Computed values

Si(100)-(2×1):F with F–Si–Si–F dimers, N atom (in C2H8NSi; bonded to 2 C and Si) of reacted SiH3(NMe2) (split into C2H8FNSi (with F from the slab, with no bond to the surface) and H (on Si)), surface coverage 0.85 nm⁻²; HSE06 ΔSCF on r²SCAN+rVV10 geometries (remark: not checked against measurements; other products may be lower); core-level N 1s binding-energy shift (relative to N bonded to 2 C and Si in gaseous SiH3(NMe2)) 0.05 eV
clean c-TaN(100) with a distorted structure, N atom (bonded to O, and to Ta of the surface) of intact adsorbed NO, surface coverage 0.65 nm⁻²; PBEsol ΔSCF on r²SCAN+rVV10 geometries (remark: not checked against measurements; the thin slab distorts; the surface is metastable, as it has a lower form; the slab is probably too thin, so it may be 0.4 eV off; a bond of the surface opens); core-level N 1s binding-energy shift (relative to N bonded to 3 H in gaseous NH3, after adding the adsorbate-free surface's work function) -4.25 eV
bare m-HfO$_2$($\bar{1}$11) surface, N atom (bonded to H, N and C) of intact adsorbed benzotriazole, surface coverage 0.76 nm⁻²; PBEsol ΔSCF on r²SCAN+rVV10 geometries (remark: not checked against measurements; at best metastable, as a reacted form is lower); core-level N 1s binding-energy shift (relative to N bonded to H, C and N in gaseous benzotriazole) 0.70 eV
β-Ga2O3 (C2/m), N on O's site next to interstitial Li, charge 0, on the O site with 4 Ga at 1.87 to 2.07 Å, atom: N with 4 Ga at 1.86 to 1.98 Å, part of the defect; HSE06 ΔSCF on r²SCAN geometries (remark: such values missed their lab check); core-level N 1s binding-energy shift (relative to N on O's site at charge -1) 0.57 eV
wurtzite AlN (P6$_3$mc, #186), silicon-yttrium pair (Si$_{Al}$–Y$_{Al}$), charge +1, atom: N with 1 Si at 1.73 Å, 2 Al at 1.90 to 1.92 Å and 1 Y at 2.20 Å, 1.7 Å from the defect; HSE06 ΔSCF on r²SCAN geometries (remark: such values missed their lab check); core-level N 1s binding-energy shift (relative to the perfect crystal) 0.66 eV
Al$_{0.25}$Ga$_{0.75}$N/GaN(0001) with the Al$_{0.25}$Ga$_{0.75}$N coherently strained to the substrate, N atom (bonded to 4 Ga at 1.89 to 1.99 Å; 3.2 Å from the defect's centre; 1.6 Å into the GaN from the interface at the Ga face (0001) of GaN) at an N vacancy with added H (charge +2; 1.4 Å into the GaN from the interface at the Ga face (0001) of GaN) in a stack; PBEsol ΔSCF on HSE06 geometries (remark: atoms' shifts narrowly missed their lab check; one small model of the interface; the alloy is an ordered stand-in; the passivant doesn't stay bonded at the defect); core-level N 1s binding-energy shift (relative to the mean line inside the GaN without the defect) 0.84 eV; initial-state part of the N 1s shift (relative to the mean line inside the GaN without the defect) 0.90 eV; final-state (screening) part of the N 1s shift (relative to the mean line inside the GaN without the defect) -0.06 eV
wurtzite GaN (P63mc), Ge on Ga's site next to Mg on Ga's site, charge 0, atom: N with 1 Ge at 1.84 Å, 2 Ga at 1.95 to 1.96 Å and 1 Mg at 2.07 Å, 1.8 Å from the defect; HSE06 ΔSCF on r²SCAN geometries (remark: such values missed their lab check); core-level N 1s binding-energy shift (relative to the perfect crystal) 0.03 eV
Al$_2$O$_3$ layer on the (0001) surface of Al$_{0.25}$Ga$_{0.75}$N, N atom (bonded to 1 Al at 1.90 Å and 3 Ga at 1.96 to 1.97 Å; 3.5 Å from the defect's centre; 3.5 Å into the Al0.25Ga0.75N from the interface at the N face (000-1) of Al0.25Ga0.75N) at an N dangling bond (backed by three Ga) with S in place of the N (charge 0; 0.5 Å into the Al0.25Ga0.75N from the interface at the N face (000-1) of Al0.25Ga0.75N) in a stack; HSE06 ΔSCF (remark: atoms' shifts narrowly missed their lab check; one small model of the interface; the glass has partly ordered); core-level N 1s binding-energy shift (relative to the same atom without the defect) 0.09 eV